DFT results

DFT (PBEsol) run on AlIn2GaO6 [P-6m2] finished: electron effective mass = 0.23 m0
MS1 run on NaMgVO4 [Cmcm] finished: electron effective mass = 5.78 m0
r2SCAN+D3(BJ) run on Ag2HfBr4Cl2 [C2/m] (remark: doubtful) finished: electron effective mass = 1.01 m0
r2SCAN meta-GGA run on Na2SrI4 [C2/m] finished: electron effective mass = 0.63 m0
N12 run on Pb2HfO4 [P4_2/mbc] finished: electron effective mass = 0.53 m0
MGGAC run on AuBO2 [C2/c] finished: electron effective mass = 0.77 m0
LMBJ run on Ga2S2Te [Cc] finished: electron effective mass = 0.39 m0
r2SCAN+rVV10 run on Mg2Zn3S3Te2 [R3m] finished: electron effective mass = 0.23 m0